Computed values

Compound	System	Theory	Remark	Result
TiI4 adsorbed on bare monoclinic ZrO2(-111)	coverage 0.75 per nm², intact	r2SCAN+rVV10	at best metastable, as a reacted form is lower in r2SCAN+rVV10	substrate deformation energy E_def,sub 2.03 eV; ΔE_def of the adsorbate 2.43 eV; interaction term of the adsorption energy, with adsorbate and surface in their deformed geometries -7.67 eV; nonlocal dispersion contribution to the adsorption energy -0.79 eV; adsorption-induced change in zero-point energy 0.02 eV; ω_max of the adsorbate (harmonic) 806 cm-1
Zr(NMe2)4 adsorbed on bare Ti(0001)	coverage 0.84 per nm², intact	r2SCAN+rVV10	may include a change of the slab's magnetic state; the slab's magnetism is unchecked; the slab's magnetism is probably much exaggerated; at best metastable, as a reacted form is lower in r2SCAN+rVV10	substrate deformation energy E_def,sub 1.46 eV; ΔE_def of the adsorbate 2.53 eV; interaction term of the adsorption energy, with adsorbate and surface in their deformed geometries -7.37 eV; nonlocal dispersion contribution to the adsorption energy -1.04 eV
Ti(OiPr)4 adsorbed on bare Al(111)	coverage 0.69 per nm², intact	r2SCAN+rVV10	-	substrate deformation energy E_def,sub 0.38 eV; ΔE_def of the adsorbate 2.23 eV; interaction term of the adsorption energy, with adsorbate and surface in their deformed geometries -4.41 eV; nonlocal dispersion contribution to the adsorption energy -0.92 eV
ClF₃ on an initially clean (110) surface of In₀.₅Ga₀.₅As	coverage 0.69 per nm², intact	r2SCAN+rVV10	partly dissociated, with a bond stretched by over 18%; the alloy is an ordered stand-in; at best metastable, as a reacted form is lower in r2SCAN+rVV10	substrate deformation energy E_def,sub 0.37 eV; ΔE_def of the adsorbate 1.49 eV; interaction term of the adsorption energy, with adsorbate and surface in their deformed geometries -3.41 eV; nonlocal dispersion contribution to the adsorption energy -0.24 eV; adsorption-induced change in zero-point energy -0.02 eV; ω_max of the adsorbate (harmonic) 513 cm-1
hexafluorobutadiene adsorbed on aminated monoclinic HfO2(001), with 3.8 bridging NH2 and 3.8 bridging OH per nm²	coverage 0.95 per nm², intact	r2SCAN+rVV10	the surface is metastable, as it has a lower form; at best metastable, as a reacted form is lower in r2SCAN+rVV10	substrate deformation energy E_def,sub 0.02 eV; ΔE_def of the adsorbate 0.03 eV; interaction term of the adsorption energy, with adsorbate and surface in their deformed geometries -0.65 eV; nonlocal dispersion contribution to the adsorption energy -0.38 eV
CF₂ adsorbed on an α-cristobalite SiO₂(101) slab carrying 4.9 OCH₃ per nm²	coverage 0.61 per nm², intact	r2SCAN+rVV10	distant slab atoms move, so it may depend on the cell's size; at best metastable, as a reacted form is lower in r2SCAN+rVV10	substrate deformation energy E_def,sub 0.08 eV; ΔE_def of the adsorbate 0.00 eV; interaction term of the adsorption energy, with adsorbate and surface in their deformed geometries -0.33 eV; nonlocal dispersion contribution to the adsorption energy -0.18 eV; adsorption-induced change in zero-point energy 0.03 eV; ω_max of the adsorbate (harmonic) 1191 cm-1
SiH₂Cl₂ on a GaN(10-10) slab terminated by one NH₂ per top Ga atom and one H per top N atom	coverage 1.01 per nm², intact	r2SCAN+rVV10	-	substrate deformation energy E_def,sub 1.44 eV; ΔE_def of the adsorbate 2.86 eV; interaction term of the adsorption energy, with adsorbate and surface in their deformed geometries -5.54 eV; nonlocal dispersion contribution to the adsorption energy -0.41 eV; adsorption-induced change in zero-point energy 0.08 eV; ω_max of the adsorbate (harmonic) 2284 cm-1
B₂H₆ over fluorinated c-In₂O₃(111) (bixbyite, 3.4 F_br per nm²)	coverage 0.56 per nm², intact	r2SCAN+rVV10	at best metastable, as a reacted form is lower in r2SCAN+rVV10	substrate deformation energy E_def,sub 0.03 eV; ΔE_def of the adsorbate 0.02 eV; interaction term of the adsorption energy, with adsorbate and surface in their deformed geometries -0.62 eV; nonlocal dispersion contribution to the adsorption energy -0.23 eV
RuCp2 adsorbed on AlN(0001), with OH on three in four of the top Al atoms and H2O on the rest	coverage 1.00 per nm², intact	r2SCAN+rVV10	the slab has an unscreened polarization field; the surface is metastable, as it has a lower form; a bond of the surface opens	substrate deformation energy E_def,sub 0.02 eV; ΔE_def of the adsorbate 0.00 eV; interaction term of the adsorption energy, with adsorbate and surface in their deformed geometries -0.58 eV; nonlocal dispersion contribution to the adsorption energy -0.39 eV
SiMe3(NMe2) adsorbed on bare tetragonal SrTiO3(001), SrO-ended	coverage 0.83 per nm², intact	r2SCAN+rVV10	the real surface's reconstruction is left out	substrate deformation energy E_def,sub 0.02 eV; ΔE_def of the adsorbate 0.13 eV; interaction term of the adsorption energy, with adsorbate and surface in their deformed geometries -1.20 eV; nonlocal dispersion contribution to the adsorption energy -0.48 eV
HCOOH on an isolated h-BN monolayer (no support)	coverage 0.74 per nm², intact	r2SCAN+rVV10	-	substrate deformation energy E_def,sub 0.02 eV; ΔE_def of the adsorbate 0.01 eV; interaction term of the adsorption energy, with adsorbate and surface in their deformed geometries -0.31 eV; nonlocal dispersion contribution to the adsorption energy -0.12 eV; adsorption-induced change in zero-point energy 0.02 eV; ω_max of the adsorbate (harmonic) 3479 cm-1
CoCp2 adsorbed on bare Mo(110)	coverage 0.89 per nm², intact	r2SCAN+rVV10	partly dissociated, with a bond stretched by over 18%	substrate deformation energy E_def,sub 0.59 eV; ΔE_def of the adsorbate 7.06 eV; interaction term of the adsorption energy, with adsorbate and surface in their deformed geometries -12.05 eV
OH adsorbed on bare zinc-blende ZnS(110)	coverage 0.82 per nm², intact	r2SCAN+rVV10	the gap nearly closes, so it's sensitive to the cell and method	substrate deformation energy E_def,sub 1.55 eV; ΔE_def of the adsorbate 0.00 eV; interaction term of the adsorption energy, with adsorbate and surface in their deformed geometries -2.79 eV; nonlocal dispersion contribution to the adsorption energy -0.10 eV; adsorption-induced change in zero-point energy 0.14 eV; ω_max of the adsorbate (harmonic) 3625 cm-1
ZrCl₄ adsorption complex on hydroxylated α-Al₂O₃(0001) (5.1 terminal OH/nm², 5.1 bridging OH/nm²)	coverage 0.73 per nm², intact	r2SCAN+rVV10	a bond of the surface opens	substrate deformation energy E_def,sub 0.81 eV; ΔE_def of the adsorbate 1.11 eV; interaction term of the adsorption energy, with adsorbate and surface in their deformed geometries -3.98 eV; nonlocal dispersion contribution to the adsorption energy -0.51 eV; adsorption-induced change in zero-point energy 0.03 eV; ω_max of the adsorbate (harmonic) 370 cm-1
ClF₃ adsorbed on fluorinated anatase TiO₂(101), with 5.2 terminal F and 5.2 bridging F per nm²	coverage 0.86 per nm², intact	r2SCAN+rVV10	-	substrate deformation energy E_def,sub 0.03 eV; ΔE_def of the adsorbate 0.01 eV; interaction term of the adsorption energy, with adsorbate and surface in their deformed geometries -0.38 eV; nonlocal dispersion contribution to the adsorption energy -0.18 eV; adsorption-induced change in zero-point energy 0.02 eV; ω_max of the adsorbate (harmonic) 745 cm-1
RuCp2 adsorbed on Ge(100)-(2×1), with one SH and one H on each dimer, and every SH on the same side of the row	coverage 0.78 per nm², intact	r2SCAN+rVV10	-	substrate deformation energy E_def,sub 0.01 eV; ΔE_def of the adsorbate 0.02 eV; interaction term of the adsorption energy, with adsorbate and surface in their deformed geometries -0.74 eV; nonlocal dispersion contribution to the adsorption energy -0.49 eV
NO on an initially clean (100) surface of MgO	coverage 0.71 per nm², intact	r2SCAN+rVV10	-	substrate deformation energy E_def,sub 0.03 eV; ΔE_def of the adsorbate 0.01 eV; interaction term of the adsorption energy, with adsorbate and surface in their deformed geometries -0.40 eV; nonlocal dispersion contribution to the adsorption energy -0.10 eV; adsorption-induced change in zero-point energy 0.03 eV; ω_max of the adsorbate (harmonic) 1838 cm-1
Co(CO)3(NO) adsorbed on Si(111), with one H on each top Si atom	coverage 0.87 per nm², intact	r2SCAN+rVV10	-	substrate deformation energy E_def,sub 0.00 eV; ΔE_def of the adsorbate 0.00 eV; interaction term of the adsorption energy, with adsorbate and surface in their deformed geometries -0.28 eV; nonlocal dispersion contribution to the adsorption energy -0.23 eV
otherwise bare TaC(100) slab with adsorbed ClSiMe3	coverage 0.78 per nm², intact	r2SCAN+rVV10	at best metastable, as a reacted form is lower in r2SCAN+rVV10	substrate deformation energy E_def,sub 0.04 eV; ΔE_def of the adsorbate 0.06 eV; interaction term of the adsorption energy, with adsorbate and surface in their deformed geometries -0.88 eV; nonlocal dispersion contribution to the adsorption energy -0.45 eV
hexafluoroacetylacetone in its enol form on the clean copper (100) surface	coverage 0.99 per nm², intact	r2SCAN+rVV10	-	substrate deformation energy E_def,sub 0.17 eV; ΔE_def of the adsorbate 2.07 eV; interaction term of the adsorption energy, with adsorbate and surface in their deformed geometries -3.82 eV; nonlocal dispersion contribution to the adsorption energy -0.73 eV
dicobalt hexacarbonyl tert-butylacetylene adsorbed on Si0.5Ge0.5(100), with OH on each dimer's Si and H on its Ge, on alternate sides of the row	coverage 0.41 per nm², intact	r2SCAN+rVV10	one random arrangement of the alloy	substrate deformation energy E_def,sub 0.06 eV; ΔE_def of the adsorbate 0.02 eV; interaction term of the adsorption energy, with adsorbate and surface in their deformed geometries -0.91 eV; nonlocal dispersion contribution to the adsorption energy -0.51 eV
acetylacetone (enol) adsorbed on bare diamond(100), with symmetric dimers (2×1)	coverage 0.99 per nm², intact	r2SCAN+rVV10	at best metastable, as a reacted form is lower in r2SCAN+rVV10	substrate deformation energy E_def,sub 2.68 eV; ΔE_def of the adsorbate 6.13 eV; interaction term of the adsorption energy, with adsorbate and surface in their deformed geometries -14.00 eV; nonlocal dispersion contribution to the adsorption energy -0.70 eV
ZnEt2/Ag(111) adsorption system with no coadsorbates	coverage 0.87 per nm², intact	r2SCAN+rVV10	-	substrate deformation energy E_def,sub 0.01 eV; ΔE_def of the adsorbate 0.35 eV; interaction term of the adsorption energy, with adsorbate and surface in their deformed geometries -1.35 eV; nonlocal dispersion contribution to the adsorption energy -0.53 eV
CoCp2 adsorbed on θ-TaN(0001), with a full layer of NH in the places of the next N	coverage 1.12 per nm², intact	r2SCAN+rVV10	the program warned about an electronic state; an idealized termination	substrate deformation energy E_def,sub 0.00 eV; ΔE_def of the adsorbate 0.00 eV; interaction term of the adsorption energy, with adsorbate and surface in their deformed geometries -0.63 eV; nonlocal dispersion contribution to the adsorption energy -0.49 eV